When a 5-atom Al cluster on bare cubic TaN(100), distorted (lowest form found, unreacted with the surface) is calculated with r²SCAN+rVV10 (remark: this method missed its lab check; a larger cell may hold a lower, longer shape; the slab's magnetism may be an artefact; a soft, vacancy-free slab, unlike the real crystal), the per-atom dissociation energy of the supported cluster into isolated adatoms is 0.19 eV, the excess energy per atom relative to the bulk metal is 0.16 eV, the binding energy per atom relative to free atoms (positive = bound) is 3.57 eV and the E_3 + E_2 − EN (adsorbed clusters, N the total number of atoms) is 0.28 eV.

We ran DFT (PBEsol) on a 4-atom tungsten nucleus on the surface of monolayer WS2 (lowest form found, unreacted with the surface) (remark: the same calculation in r2SCAN+rVV10 missed its lab check; rests on an intact structure that is metastable against reacting with the surface) and found that its per-atom dissociation energy of the supported cluster into isolated adatoms is 3.52 eV, its energy to remove one atom from the cluster as an isolated adatom is 5.73 eV, its excess energy per atom relative to the bulk metal is 3.75 eV and its binding energy per atom relative to free atoms (positive = bound) is 5.39 eV.